{"compound": "triclinic Co3OF5", "space_group": "No. 2", "method": "HSE06", "maximum absolute local magnetic moment on Co (atomic-sphere integration) [μB]": 2.86, "maximum absolute local magnetic moment on O (atomic-sphere integration) [μB]": 0.36}
{"compound": "monoclinic K2ReS4", "space_group": "No. 11", "method": "HSE06", "maximum absolute local magnetic moment on Re (atomic-sphere integration) [μB]": 0.46}